First-principles data

| Formula | Symmetry | Functional | Result |
|---|---|---|---|
| monoclinic SnSbTe$_{3}$ | P2$_{1}$/m, #11 | HSE12+SOC | calculated E$_{g}$ 0.0 eV |
| rhombohedral IrCsSe$_{2}$ | R3m, #160 | PBEsol | hole effective mass m$_{h}$* harmonically averaged over directions 0.781 m0; G$_{VRH}$ 34.12 GPa; Young's modulus E in the Hill approximation 86.78 GPa; C$_{11}$ 130.7 GPa; C$_{12}$ 47.99 GPa |